First-principles data

1. ZrNbBi (I4/mmm): r²SCAN absorptive part ε2 of the interband dielectric function averaged from 800 to 2500 nm 30
2. TaW2 (Fmmm): r²SCAN absorptive part ε2 of the interband dielectric function averaged from 800 to 2500 nm 33